Crystal & Space group & System & Functional & Remark & Result \\
\hline
ScSi$_{2}$ (scandium disilicide) & C2/m, #12 & - & r2SCAN meta-GGA & - & calculated energy gap 0.00 eV \\
Ba$_{2}$CuP$_{2}$ & Cmc2$_{1}$, #36 & - & DFT (PBEsol) & - & near-Fermi-level density of states (DOS, window half-width ≈ 0.2 eV) 0.615 states/eV per atom \\
CuAlSiTe$_{4}$ & I-4, #82 & - & HSE06 hybrid DFT & - & calculated energy gap 1.81 eV \\
LaPtGaSi & Cmcm & - & PET-OMat-S (machine-learned potential) & - & cell volume per atom 20.9 Å³/atom \\
FeGeO$_{2}$ & Cm, #8 & - & PBEsol+DMFT & - & calculated energy gap 1.64 eV \\
Ca$_{6}$CTeCl$_{6}$ & P4/mmm, #123 & - & PET-OMat-S (machine-learned potential) & - & bulk modulus 33 GPa \\
2H-barium nickelate & P6$_{3}$/mmc, #194 & -1% (11-20) biaxial strain & DFT (PBEsol) & - & reciprocal of the direction-averaged inverse hole effective mass 1.987 m0; strain energy E$_{s}$ 2.017 meV/atom; direction-averaged in-plane stress σ$_{ip}$ (positive for tension) -2.254 GPa \\
SrMnWO$_{6}$ & P312, #149 & - & BEEF-vdW & - & total magnetic moment per atom 0.33 μB per atom \\
K2LiCuPbO4 & Cm & - & DFT-LDA & doubtful: it includes the strain energy of another functional's geometry & ΔH$_{f}$ -1.49 eV/atom \\
Ti$_{3}$SbO$_{2}$ & P-3m1, #164 & at a pressure of 3 GPa & SOGGA11 & - & cell volume per atom 13.0 Å³/atom \\
As2SeTe2 & R-3m & - & r2SCAN+rVV10 & - & cell volume per atom 26.6 Å³/atom \\
HfZrS$_{2}$Se$_{2}$ & P2/m, #10 & - & HSE06+D3(BJ) & doubtful: it includes the strain energy of another functional's geometry & ΔH$_{f}$ -1.69 eV/atom \\
In4GaP2Sb3 & C2 & - & optB88-vdW & doubtful: it includes the strain energy of another functional's geometry & ΔH$_{f}$ 0.11 eV/atom \\
Mg6Ir2Ag & P-3m1 & - & DFT-LDA & doubtful: it includes the strain energy of another functional's geometry & ΔH$_{f}$ -0.25 eV/atom \\
Ti$_{3}$Mg$_{5}$ & Pmmm, #47 & - & PET-OMat-S (machine-learned potential) & without LO-TO splitting & ω$_{max}$(Γ) 297 cm-1 \\
C$_{8}$H$_{4}$Cl$_{2}$N$_{2}$ & C2/c, #15 & at a pressure of 2 GPa & DFT-LDA & - & reciprocal of the direction-averaged inverse hole effective mass 1.490 m0 \\